First-principles data

Formula, System, Method, Remark, Result
OH-functionalized amorphous InGaZnO4 (6.9 groups/nm²), "reaction O-H* + SnMe(NMe2)3 → O-SnMe(NMe2)2* + HNMe2 (first ligand exchange), A_cell = 1.16 nm²", HSE06-D3(BJ)//r²SCAN+rVV10, r2SCAN+rVV10 missed its lab check on barriers; no saddle was found; one patch of a glass that a learned potential made; the barrier from the intact adsorbed state is unknown, "overall barrier for reaction and desorption, taken as the largest uphill energy difference from any earlier to any later state 0.80 eV"
"hydroxylated β-Ga2O3(010), with 5.8 terminal OH and 5.8 bridging OH per nm²", "reaction O-H* + Hf(NEtMe)4 → O-Hf(NEtMe)3* + HNEtMe (first ligand exchange), 1.37 nm² cell", rev-vdW-DF2//r²SCAN+rVV10, "r2SCAN+rVV10 missed its lab check on barriers; a barrierless path may exist; a lower path may exist; the path ends above the lowest product, and the step's own rise may be far lower", "energetic span of the reaction path, desorption included (largest rise from any state to a later one) 0.74 eV"
diffusion of subsurface F toward the Si-terminated PtSi(011) surface, "axes b < a < c, the most weakly bound atom of an adsorbed layer of 5.1 F atoms/nm² (4 per cell), with the others left on the surface, from its most stable site 2.37 to 4.73 Å deep to that up to 2.37 Å deep", RPBE on rescaled rev-vdW-DF2 geometries, not checked against measurements, ZPE-uncorrected overall barrier 1.33 eV
diffusion of subsurface O toward the Si/Ti-terminated TiSi(210) surface, "axes b < c < a, 1.0 O atoms/nm², from its most stable site up to 2.15 Å deep to that on the surface", r²SCAN+rVV10 on rescaled rev-vdW-DF2 geometries, not checked against measurements; a host atom moved far off its site, ZPE-uncorrected overall barrier 0.62 eV
outward migration of phosphorus at Rh(100), "1.7 phosphorus atoms per square nanometre, from its most stable site 2.15 to 4.3 Å down to its most stable site on the surface", RPBE on rescaled rev-vdW-DF2 geometries, not checked against measurements; a host atom moved far off its site; the saddle leads to a state with a displaced host atom, ZPE-uncorrected overall barrier 0.33 eV
(01-12) facet of InF3, "ligand transfer F* + SiCl4 → Cl* + SiFCl3, which hands Cl to a top In atom (originally bonded to 6 F; already with 1 Cl in place of as many F), 1.17 nm² slab cell", HSE06-D3(BJ)//r²SCAN+rVV10, r2SCAN+rVV10 missed its lab check on barriers; a lower path may exist; other bonds change too; the product has a lower form, "effective barrier including desorption, defined as the largest rise from any state to a later state 0.88 eV"
"hydroxylated wurtzite ZnO (10-10) with terminal OH, bridging OH and H2O densities of 3.0, 3.0 and 3.0 nm⁻² respectively", "reaction O-H* + SiH(NMe2)3 → O-SiH(NMe2)2* + HNMe2 (first ligand exchange), in-plane supercell area 1.34 nm²", RPBE//r²SCAN+rVV10, "r2SCAN+rVV10 missed its lab check on barriers; a higher saddle may lie on the way; a lower path may exist; the path ends above the lowest product, and the step's own rise may be far lower", "energetic span of the reaction path, desorption included (largest rise from any state to a later one) 1.91 eV"
α-AlF3(01-12) decorated with a single added AlF3 unit, "ligand transfer F* + Zn(CH3)2 → CH3* + ZnF(CH3), which hands CH3 to the added Al atom (originally bonded to 5 F), 1.92 nm² slab cell", r²SCAN+rVV10, this method missed its lab check on barriers; a more strongly bound state lies off this path, "effective barrier including desorption, defined as the largest rise from any state to a later state 1.76 eV"